| Crystal | Case | Theory | Remark | Energy of the pair of substitutional W and a vacancy on Ru sites above the most stable state of W there [eV] |
|---|---|---|---|---|
| W diffusion along the coincidence interface of Ru(0001) with bcc Ta(110) | matched at 6:5 surface cells, rotated by 19.5°, Ta strained by 0.2% and -1.8% | RPBE | the same calculation in r2SCAN missed its lab check; an idealized interface; metastable, as the host can rebuild around the defect | 1.72 |